First-principles data

[GGA-PBEsol] N4 Si3 (P31c), α-Si3N4-type structure, in tension along [0001], other stresses relaxed (remark: not checked against measurements): engineering strain corresponding to the ideal tensile strength = 27.5 %
[GGA-PBEsol] O2 Zr1 (P21/c), baddeleyite structure, axes a < b < c, β = 99°, in tension along [001], other stresses relaxed (remark: not checked against measurements; the functionals may not fail in the same way): engineering strain corresponding to the ideal tensile strength = 9.4 %
[GGA-PBEsol] F1 Li1 (Fm-3m), in tension along [111], other stresses relaxed (remark: not checked against measurements; in r2SCAN an instability sets in before the peak): engineering strain corresponding to the ideal tensile strength = 50 %
[GGA-PBEsol] Al3 Zr1 (I4/mmm), D023 structure, in tension along [110], other stresses relaxed (remark: not checked against measurements): engineering strain corresponding to the ideal tensile strength = 17.5 %
[RPBE] Si2 Zr1 (Cmcm), C49 structure, axes c < a < b, in tension along [001], other stresses relaxed (remark: not checked against measurements; in r2SCAN an instability sets in before the peak): engineering strain corresponding to the ideal tensile strength = 23.1 %
[r²SCAN] ZnS (F-43m), in tension along [111], other stresses relaxed (remark: not checked against measurements): engineering strain corresponding to the ideal tensile strength = 13.8 %
[r²SCAN] Cd1 S1 (P63mc), wurtzite structure, in tension along [10-10], other stresses relaxed (remark: not checked against measurements; the crystal gives way abruptly): engineering strain corresponding to the ideal tensile strength = 20.3 %